DFT results

crystal, space group, functional, bulk modulus [GPa]
PdIn, R-3m, DFT-PBEsol, 137
tetragonal CdInIr2, No. 123, MACE-MPA-0 (machine-learned potential), 168
tetragonal ZnIr2Zr, No. 123, MACE-MPA-0 (machine-learned potential), 219
cubic NiAgP, No. 216, WC, 144
orthorhombic In2CaTe4, No. 66, PET-OMAD-S (machine-learned potential), 27
trigonal Cr2TiCN2, No. 156, PET-OMat-S (machine-learned potential), 330
cubic AuZrCaLi, No. 216, PET-OMAD-S+D3(BJ) (machine-learned potential), 77
tetragonal InZnAgZr, No. 99, hybrid DFT (HSE06), 93
Ti3Ru3BP2, P-62m, PET-OMat-S (machine-learned potential), 205
Tl2CdZnF6, P4/mmm, DFT-PBEsol, 71
hexagonal BiTiSe2, No. 187, DFT-PBEsol, 64
Ti3HfCN3, P4/mmm, SevenNet-l3i5 (machine-learned potential), 267
tetragonal NiIr2Zr, No. 123, hybrid DFT (HSE06), 258
orthorhombic AlWNb, No. 74, DFT-PBEsol, 203
trigonal AlGa5N4P2, No. 156, DFT-PBEsol, 134
Lu2Ir3Ga, R-3m, PET-OMat-S (machine-learned potential), 172
SrMgAgSi2, I-4m2, PET-OMat-S (machine-learned potential), 59
tetragonal Zn4SSeTe2, No. 121, DFT (LDA), 65
tetragonal PtBa2H4, No. 139, PET-OMat-S (machine-learned potential), 35
hexagonal Ta2GeC, No. 194, MACE-MPA-0 (machine-learned potential), 229
tetragonal Lu2AsO2, No. 139, DFT-PBEsol, 86
SnGeSi2O8, Cmmm, DFT (r2SCAN), 270
BaCd3Sn2O8, Pm, DFT-PBEsol, 131
trigonal Hf5NbC6, No. 164, PET-OMAD-S (machine-learned potential), 238
orthorhombic Al9NbTi2, No. 69, PET-MAD-S 1.6 (machine-learned potential), 106
tetragonal ZnCd2Se2Te, No. 119, DFT (LDA), 58
Ga3Al2BAs6, P3m1, PET-OMAD-S (machine-learned potential), 72
Fr3Cs3H2Br4, C2/m, PET-MAD-S 1.6 (machine-learned potential), 9
TiWNbC3, P3m1, HISS, 354
tetragonal In2CdGeSb4, No. 121, DFT (LDA), 48
orthorhombic Al3GaP3Sb, No. 38, DFT-PBEsol, 76
trigonal In3Ir2, No. 164, hybrid DFT (HSE06), 151